Calculated properties

Calculations on TiTaNbAl5 (P4/mmm) with optB86b-vdW yield an atomic volume of 16.2 Å3/atom.
Calculations on HfMoN2 (P-6m2) with DFT-r2SCAN yield a near-Fermi-level density of states (DOS, window half-width ≈ 0.2 eV) of 0.549 states/eV per atom, a ⟨v_F⟩ of 2.640 10⁵ m/s, a Voigt–Reuss–Hill shear modulus of 137.4 GPa, a Young's modulus (Voigt–Reuss–Hill average) of 358.1 GPa, an elastic stiffness constant C11 of 497.1 GPa and an elastic stiffness constant C12 of 198.5 GPa.
Calculations on Ca3SnN (Pm-3m) with PBEsol+SOC yield a near-Fermi-level density of states (DOS, window half-width ≈ 0.2 eV) of 0.698 states/eV per atom.
With DFT-r2SCAN, we obtain for ZrTiC (R3m) a formation energy of -0.74 eV/atom.